Calculated properties

According to r2SCAN+rVV10, the ligand transfer Cl* + Zn(CH3)2 → CH3* + ZnCl(CH3), which hands CH3 to a top Cu atom (originally bonded to 3 Cl) on CuCl(110) slab (lateral cell area of 1.60 nm²) (remark: the whole slab distorted, so it may not be the real surface) has a C-Cu separation at the saddle point (bond formed in the reaction) of 1.99 Å, a Zn-Cl separation at the saddle point (bond formed in the reaction) of 2.33 Å, an interatomic Zn-C distance in the activated complex (bond cleaved by the reaction) of 2.45 Å, an interatomic Cl-Cu distance in the activated complex (bond cleaved by the reaction) of 3.21 Å and a lower bound on the barrier's imaginary frequency along the reaction coordinate at the transition state of 66 cm-1. At the HSE06 level, yttrium substituting for zirconium adjacent to lanthanum substituting for zirconium (Y_Zr–La_Zr) in zircon (ZrSiO4) (charge 0, spin 1, about C1 symmetry, nucleus: O with 1 Si at 1.65 Å and 2 Zr at 2.18 to 2.30 Å, 2.27 Å from the atom with the most spin) (remark: the defect's images may have set the spin's place) shows a smallest-magnitude principal value of the ¹⁷O hyperfine tensor of -0.22 MHz, a ¹⁷O principal hyperfine coupling constant (middle by magnitude) of 0.46 MHz, a largest-magnitude principal value of the ¹⁷O hyperfine tensor of -76.5 MHz and a core-polarisation term of the isotropic ¹⁷O HFCC of 21.5 MHz. According to dielectric-dependent r2SCAN hybrid on r2SCAN geometries, substitutional Ag on the Si site at the 90° Shockley partial dislocation in Si (space group Fd-3m) (Burgers vector 1/6⟨112⟩, line along ⟨110⟩, glide plane (111), core structure: glide set, with the double-period reconstruction, one defect per 15.4 Å of line) (remark: the same calculation in r2SCAN missed its lab check) has a defect–dislocation interaction energy at EF = Eg/2 above the VBM, attraction counted as positive, charge -1 at the core and 0 in bulk of 1.34 eV. According to r2SCAN+rVV10//rev-vdW-DF2, Cl(ads) on RuAl(110), Al/Ru-terminated (remark: the same calculation in rev-vdW-DF2 missed its lab check; the slab's lower magnetic state isn't used) has an adsorption energy (negative values indicate binding) of -3.81 eV and an E_form using HCl gas and H2 gas as references of -1.55 eV. At the r2SCAN molecular dynamics level, a recoiling S atom in MoS2 (2H polytype, bonded to 3 Mo, 150-atom cell at 0 K, at r2SCAN+rVV10's lattice, kicked along [-1 0.24 0.76 0.03], 38° from pointing at a bonded neighbour, on a line that passes 0.9 Å from the S atom 3.0 Å ahead) (remark: not checked against measurements) shows a stored energy of the relaxed damage for a recoil energy of 18.8 eV of 6.01 eV and a stored energy of the relaxed damage for a recoil energy of 20.6 eV of 6.62 eV. According to HSE06, polar orthorhombic (Pca21) Hf0.5Zr0.5O2 with Sc on 12.5% of the cation sites and W on 6.25% of the cation sites (zero external stress, random alloy modelled by one Hf13Zr13Sc4W2O64 SQS) (remark: not checked against measurements) has a mean high-frequency relative permittivity of 4.60. According to G0W0@ωB97X-D3(BJ)//ωB97X-D3(BJ), gaseous WCl5(OiPr) (name: pentachloro(isopropoxo)tungsten) (remark: not checked against measurements) has an ionization energy of occupied level 19, counted from the highest, degenerate levels grouped of 24.6 eV, an ionization energy of occupied level 20, counted from the highest, degenerate levels grouped of 25.0 eV, an ionization energy of occupied level 21, counted from the highest, degenerate levels grouped of 25.0 eV, an ionization energy of occupied level 22, counted from the highest, degenerate levels grouped of 25.4 eV and an ionization energy of occupied level 23, counted from the highest, degenerate levels grouped of 32.1 eV. According to HSE06 on r2SCAN+rVV10 geometries, a Ga2O3 monolayer in the α-In2Se3 structural family (relaxed starting from the polar arrangement, bottom metal 4-fold, top metal 6-fold coordinated) (remark: not checked against measurements) has an out-of-plane 2D polarization (positive upward) of -26.84 pC/m and an electrostatic potential jump across the slab, top minus bottom vacuum of -3.032 V. At the r²SCAN level, cadmium substituting for gallium adjacent to boron substituting for gallium (Cd_Ga–B_Ga) in wurtzite GaN (space group P63mc) (charge -1, C1 symmetry, local vibrational mode: the highest of 7, mainly a stretch of N-B) shows a mode kinetic energy fraction on the defect B of 0.52, a fraction of the mode's kinetic energy on one N atom 1.57 Å from the defect B atom of 0.27, a fraction of the mode's kinetic energy on one N atom 1.71 Å from the defect B atom of 0.04, a fraction of the mode's kinetic energy on one N atom 1.69 Å from the defect B atom of 0.04, a fraction of the mode's kinetic energy on one N atom 1.65 Å from the defect B atom of 0.04 and a vibration angle of the defect's B atom with respect to the c-axis of 71 degrees. At the r²SCAN level, 3C-SiC (F-43m) with Zn on 1.56% of the C sites (7.6×10²⁰ cm⁻³) (periodic array of neutral dopants, at the undoped r2SCAN lattice, no spin-orbit coupling) (remark: not checked against measurements; one dopant per cell can't show mixed charge states) shows a number of itinerant carriers in the host bands per dopant of 0.00. At the CCSD(T)//ωB97X-D3(BJ) level, the gas-phase dissociative electron attachment e⁻ + PMe2(tBu) → PMe(tBu)⁻ + CH3 (remark: not checked against measurements) shows a reaction threshold energy from thermochemistry at 0 K of 2.26 eV. According to transition-state theory on RPBE//r2SCAN+rVV10, the reaction SiH2Cl* → SiHCl* + H* (decomposition of an adsorbed fragment; the group's H moves to a surface Si atom that is three or more bonds from its site, and its Si atom bonds to a surface C atom that is two bonds from its site) at the two atoms of one dimer (Si-SiH2Cl and Si-Cl) on otherwise clean Si(001)-2×1, with one C atom in the nearest like top site that isn't bonded to the site (2.36 nm² cell) (remark: r2SCAN+rVV10 missed its lab check on barriers; a lower path may exist; the reference surface relaxed to a lower form) has a base-10 logarithm of the barrier-crossing rate constant in s⁻¹ at 400 °C of 1.2. According to HSE06 (relaxed in HSE06), interstitial H in amorphous In-Ge-O with an In/Ge atomic ratio of 5/1 (avg. over sites) (remark: a learned potential made the glass; not checked against measurements; the RPA puts such levels lower in energy) has a position of the (+1/-1) defect level below the bottom of the conduction band (hydride centres only in the -1 state) of -1.27 eV. At the DD-PBE0 on HSE06 geometries level, manganese substituting for titanium (Mn_Ti) in rutile TiO2 (charge 0, spin 3/2, about D2h symmetry, nucleus: Ti with 6 O at 1.92 to 2.00 Å, 3.56 Å from the atom with the most spin, mean of 4 alike) shows a site spin magnetisation (Voronoi-cell integration) of 0.006 electrons. At the HSE06 level, C substituting for Si close to the interface between SiO2 and 4H-SiC(1-100) (in 4H-SiC at 1.3 Å from interface 2, a (3C, 1O)-coordinated site) (remark: one site in one model; this method missed its lab check) shows an isotropic C-13 hyperfine coupling of the atom with the most spin at charge state +1 of 79.7 MHz. At the r2SCAN+rVV10 level, a 2-atom Mg cluster on α-cristobalite SiO2(101) with 2.4 OSiMe3 and 2.4 OH per nm² (lowest form found, unreacted with the surface) (remark: this method missed its lab check; an atom lies within the surface; includes the cost of raising sunken adatoms to the surface) shows an island binding energy per atom with respect to well-separated adatoms (> 0 if bound) of 0.06 eV and a ΔE for detaching one adatom to infinite separation on the surface of 0.12 eV. According to PBEsol + harmonic transition-state theory on rescaled r2SCAN geometries and vibrations, interstitial helium diffusion in RuO2 (space group P42/mnm) ([001] direction (fastest transport), He partial pressure 1 bar, extrapolated from infinite dilution, compounds not considered) (remark: not checked against measurements; run without spin, though r2SCAN would give the crystal moments; rough, as the barrier is comparable to kT) has a log10 permeability in atoms/(m·s) at 100 °C of -14.2, a log10 permeability in atoms/(m·s) at 400 °C of -0.8 and a log10 permeability in atoms/(m·s) at 800 °C of 5.3. At the harmonic transition-state theory on r2SCAN+rVV10//rev-vdW-DF2 level, the reaction Ir(EtCp)(cod)* → Ir(cyclo[CCH2CH2CHCHCH2CH2CH])(EtCp)* + H* on Ir(211) precovered with 5.5 H per nm² (1.82 nm² cell, cod: 1,5-cyclooctadiene) (remark: the same calculation in rev-vdW-DF2 missed its lab check on clean surfaces' barriers; the barrier may be far too high, as the path may not begin at the reactant's lowest pose; any barrier to entering the layer is left out; may be too fast, as any rise to the separated fragments isn't counted) shows a log10 γ (reaction probability per gas-phase collision with the surface, no blocking by the layer, 300 °C) of 0.0. According to harmonic transition-state theory on r2SCAN+rVV10//rev-vdW-DF2, the reaction Ru(cod)(CO)3* + O* → Ru(cyclo[CCH2CH2CHCHCH2CH2CH])(CO)3* + OH* on Ru(0001) precovered with 7.5 O per nm² (1.59 nm² cell, cod: 1,5-cyclooctadiene) (remark: the same calculation in rev-vdW-DF2 missed its lab check on clean surfaces' barriers; a ligand is bound by another atom than usual; may be too fast, as any rise to the separated fragments isn't counted) has a log10 k_fwd (s⁻¹ per site, unit coverages) at 200 °C of -4.9, a log10 k_fwd (s⁻¹ per site, unit coverages) at 300 °C of -1.7 and a log10 k_fwd (s⁻¹ per site, unit coverages) at 400 °C of 0.5. According to rev-vdW-DF2, the band of the skeletal bend at CH bonded to two C and Ru (mixed with the antisymmetric Ru-C stretch of CH bonded to two C and Ru; the lower in wavenumber of 2 such; 2 modes per cell) at the reacting site after the step RuCp2 → Ru(C5H5)* + C5H5* on Rh(111) (clean) (lateral cell size 1.0 nm²) (remark: not checked against measurements; the product may have lower forms) has an IR intensity per cell with the field normal to the surface of 0.0 km/mol. At the PBEsol level, randomly placed Mn atoms on Cu sites in Cu (space group Fm-3m) (2.9 per 100 lattice sites, begun with parallel moments) (remark: from only two cells) shows an rms displacement u_rms of atoms from their lattice sites of 0.02 Å and a peak principal strain w.r.t. the perfect crystal of equal volume, any cell, error up to 2 percentage points of 1.5 %. According to r²SCAN, an O atom (bonded to 2 Ga; 3.47 Å from the defect) at an O vacancy (charge 0; the missing O was bonded to 2 Ga and 1 Zn; nearest metals Ga at 1.7 Å, Zn at 1.7 Å, Ga at 2.4 Å, Ga at 3.2 Å and Ga at 3.5 Å) in amorphous Ga-Zn mixed oxide with a molar Ga-to-Zn ratio of 2:1 (remark: not checked against measurements; a learned potential made the glass; with the core hole its sign may differ) has an initial-state O 1s binding energy relative to the average for oxygen in the defect-free film of -0.65 eV and an O 1s BE shift (initial state only, same atom, defective minus pristine) of 0.01 eV. According to LAK on r2SCAN geometries, an O atom (bonded to 1 In and 3 Zn; 3.86 Å from the defect) at an O vacancy holding two H (charge +2; as one H on metal and a hydroxyl; the missing O was bonded to 2 In and 2 Zn; nearest metals Zn at 1.9 Å, Zn at 1.9 Å, In at 2.6 Å, In at 2.9 Å and Zn at 3.3 Å) in amorphous In-Zn oxide (In:Zn = 1:5) (remark: such values missed their lab check; a learned potential made the glass) has an oxygen-17 quadrupolar coupling C_Q of 1.65 MHz. At the r2SCAN+rVV10 level, one H2 molecule in glassy La2Si2O7 (at one cell's bottleneck, in a ring of 3 La, 2 Si and 5 O atoms, centred 1.97 Å from the nearest atom of the undisturbed glass, closest contact H to O 1.99 Å, at the transition state) (remark: a learned potential made the glass; bonds of the glass change; the barrier is only a lower bound for its path; a lower path may be missing) shows a Bader charge q_mol of the molecule of -0.02 e, a molecular bond length d of 0.763 Å, a greatest distance moved by any atom of the glass of 1.02 Å and a strain energy E_strain of the host glass of 0.89 eV. At the RPBE//rev-vdW-DF2 level, AlCl3(ad) → AlCl2(ad) + Cl(ad) on Al/Co-terminated CoAl(110) precovered with 17.6 × 10¹⁴ Co atoms/cm² (simulation cell of 0.91 nm² in the surface plane) (remark: may include the slab's own magnetism; an adsorbed state may be short-lived; it may split as it lands; no saddle was found on the path; further bonds break past the saddle) shows a barrier along the proposed path, relative to the adsorbed reactant of 0.28 eV. According to r2SCAN molecular dynamics, one impact of a neutral 25 eV O atom on clean m-HfO2(-111) (θi = 0°, aimed at a spot 0.1 Å from the highest-lying Hf atom, trajectory line 1.69 Å from O lying at the top and 0.10 Å from Hf lying 0.9 Å below the top, T = 0 K) (remark: not checked against measurements; one trajectory, not a mean) has a number of ruptured substrate bonds in the final configuration of 0.00. According to ωB97M-V/SMD//B3LYP-D4 with no outer waters, the aqueous conversion of [Hf(C6H4O2)(H2O)6]²⁺ (dodecahedral, singlet, ligand bound by 2 phenolic O) to [Hf(C6H4O2)(H2O)5]²⁺ (capped trigonal prismatic, singlet, ligand bound by 2 phenolic O) (balanced by liquid water; ligand, in any protonation state: catecholate) (remark: not checked against measurements) has a ΔG⦵ at 25 °C of 1.5 kJ/mol. At the transition-state theory on r2SCAN+rVV10 level, a single adatom of Cu on Al(111) with one quarter of its top-layer sites taken by Pb (remark: not checked against measurements; the adatom is metastable, as it's lower once it enters or rearranges the surface; the added element's arrangement is assumed; the prefactor is assumed, and may be tenfold off) shows a rate per path of the adatom exchange mechanism with a surface-layer atom at 25 °C of 15000 s⁻¹, a rate per path of the adatom exchange mechanism with a surface-layer atom at 100 °C of 720000 s⁻¹, a rate per path of the adatom exchange mechanism with a surface-layer atom at 250 °C of 6.2e+07 s⁻¹ and a rate per path of the adatom exchange mechanism with a surface-layer atom at 400 °C of 7.3e+08 s⁻¹. According to r²SCAN, NiSi (space group Pnma) (MnP-type structure, axes b < a < c, in uniaxial strain normal to (010), lateral lattice held) has a strain energy at 1.2% tensile strain of 1.3 meV/atom, a strain energy at 3% tensile strain of 8.0 meV/atom, a strain energy at 6% tensile strain of 30.9 meV/atom, a strain energy at 9% tensile strain of 67.0 meV/atom and a strain energy at 12% tensile strain of 114.9 meV/atom. At the ωB97X-D3(BJ) level, the pre-reactive complex of the gas-phase protonolysis reaction Ta(N(CH3)2)5 + CH3OH -> Ta(N(CH3)2)4(CH3O) + HN(CH3)2 (spin singlet) shows a ΔS(298 K, 1 bar) relative to separated reactants of -176.5 J/(mol K) and a total Hirshfeld charge of the reactant 1 fragment of -0.19 e. At the r2SCAN+rVV10 level, the reaction Fe* + Cl* + HI(g) → FeI* + HCl(g) at a top Fe atom (originally bonded to 5 Cl) on FeCl2(10-14) slab (lateral cell area of 1.50 nm²) (remark: not checked against measurements) shows a ligand uptake energy (negative = exothermic) of -0.06 eV. At the PW6B95-D3(BJ)//ωB97X-D3(BJ) level, the protolytic elimination of HF from MoF5 + HCOOH to form Mo(HCOO)F4 in the gas phase (remark: the same calculation in ωB97M-V missed its lab check on activation energies; a lower saddle may exist) shows an enthalpy of the doublet transition state relative to the separated reactants at 298 K of -9.7 kJ/mol.